Calculated properties

| Crystal | Symmetry | Case | Method | Remark | Result |
|---|---|---|---|---|---|
| the aqueous conversion of [Cd(C2O4)2(H2O)2]²⁻ (distorted octahedral, singlet, ligand bound by 4 carboxyl O) to [Cd(C2O4)2(H2O)3]²⁻ (octahedral, singlet, ligand bound by 3 carboxyl O) | - | balanced by liquid water; ligand, in any protonation state: oxalate | ωB97M-V/SMD//B3LYP-D4 with no outer waters | not checked against measurements | standard Gibbs energy change at 25 °C 27.1 kJ/mol |
| bare Ta(110) | - | ordered monolayer of the phosphonic acid C12H24F3O3P (R-PO(OH)2 → RPO3H* + ½ H2, R = 12,12,12-trifluorododecyl) | optB88-vdW on rev-vdW-DF2 geometries | not checked against measurements; a small difference, which magnifies errors | reaction energy per added molecule (on going from 3.26 to 3.72 per nm², negative if favourable) -3.0 eV; reaction energy per added molecule (on going from 3.72 to 4.35 per nm², negative if favourable) -4.7 eV |
| Rh at the Σ5 (310)[001] symmetric tilt grain boundary in bcc Mo | - | substituting for Mo 2.1 Å from the boundary plane, one solute atom per 0.78 nm² | r2SCAN | this method missed its lab check | segregation energy from a substitutional site in bulk Mo (negative if bound) -0.62 eV |
| Ce-substituted Pca2₁ ZrO₂, 12.5% of cation sites | - | (111) film at +2% biaxial strain, one quasi-random Zr28Ce4O64 cell, uniform polarization reversal with the polar and spacer layers swapping roles | HSE06 on r2SCAN+rVV10 geometries | not checked against measurements | switching barrier 15.6 meV per formula unit |
| (100)-oriented Si₀.₅Ge₀.₅ with a 2×1 surface whose dimer atoms each carry one F | - | etch step F2(g) → F (on a further Ge and a further Si) + F (on the site's neighbour Si), with the surface's Ge-Si parted (the first reaction of F2 near the Ge-Si back bond of (*Ge)(*Si)(*SiF)GeF), at a site with one Ge that starts bonded to F at 1.75, Si at 2.40, Si at 2.47 and Ge at 2.44 Å, 1.22 nm² cell | r2SCAN+rVV10 | one random arrangement of the alloy; the saddle may be that of another motion | change in the cell's outward dipole (at the transition state, from the surface before the step) 0.06 e Å; Hirshfeld charge of the reacting Ge atom (at the transition state) 0.19 e |
| monoclinic HfO₂ | P2₁/c | Sr substituting for Hf, charge -1, spin 1/2, about C1 symmetry, nucleus: Hf with 7 O at 2.04 to 2.21 Å, 3.09 Å from the atom with the most spin | HSE06 | this charge is never the stable one; the isotropic part lacks core polarization | isotropic ¹⁷⁷Hf hyperfine coupling a -6.68 MHz; axial ¹⁷⁷Hf hyperfine coupling b (A∥ = a + 2b) -0.29 MHz |
| CH₂CCHCCH on Al/Cu-terminated η2-CuAl(001) (axis setting b < c < a) | - | - | optB88-vdW//rev-vdW-DF2 | the same calculation in rev-vdW-DF2 missed its lab check on binding energies | harmonic free energy of adsorption at 10 Pa (200 °C) -1.72 eV; harmonic free energy of adsorption at 10 Pa (300 °C) -1.40 eV; harmonic free energy of adsorption at 10 Pa (400 °C) -1.09 eV |
| step Si₃H₈* + Br* -> SiH₃SiH₂SiH₂* + HBr* on Si-terminated tetragonal MoSi₂(112) at 6.5 Br per nm² precoverage | - | 1.24 nm² cell | rev-vdW-DF2 | not checked against measurements; the surface itself rearranges; the layer rearranges into a higher form than its reference, and a lower one may exist; the layer has a lower arrangement that the search missed | reaction energy (each species adsorbed separately) 0.93 eV |